crystal; symmetry; case; measured; method; calculated band gap [eV]
AgNCO; P2_1/m, No. 11; +2% biaxial strain parallel to (001); -; HSE06+D3; 4.5
ZnCd4SSeTe3; Cm; -; -; HSE; 1.3
CuAu-ordered silver indium disulfide; -; -; AgInS2 (phase not stated): band gap 1.95 eV; HSE; 1.4
AlRbSbH; R3m, No. 160; -; -; HSE; 2.5